With r2SCAN+rVV10, we obtain for Mg2Cd3S5 in I-4m2, tetragonal an elongation of the equilibrium shape of 1, a flatness of the equilibrium shape of 1.02, a share of the equilibrium shape on its main form of face of 63 %, a mean surface energy of the equilibrium shape of 0.67 J/m², a formation energy of a 5 nm particle of -1.001 eV per atom and a sphericity of the equilibrium shape of 0.91.
Calculations on Mg4Nb2O9 in P-3c1, trigonal with r2SCAN+rVV10 yield a magnetic moment of 0.00 μB/atom.
Calculations on Th5Cu6 in Cmmm with r2SCAN yield a magnetic moment of 0.00 μB/atom.
Calculations on La32AsN31 in Pm-3m with r2SCAN yield a volume of 19.0 Å³/atom.